We ran r²SCAN on the (001) surface of Au5Ag6Zn (Immm) (12.0 Å film) and found that its average DOS within approximately ±0.2 eV of the Fermi level is 0.253 states/eV per atom. We ran HSE06 on the Pt4Au5 (110) surface (No. 139) (film thickness 12.1 Å) (remark: doubtful) and found that its average DOS within approximately ±0.2 eV of the Fermi level is 0.428 states/eV per atom.